Computed values

crystal, space group, case, method, density of states within about 0.4 eV of the Fermi level [states/eV per atom]
rhombohedral ZrNb3C4, R-3m, "C-site N (N_C) (next to 6 Nb), 1 in 16", DFT (PBE), 0.308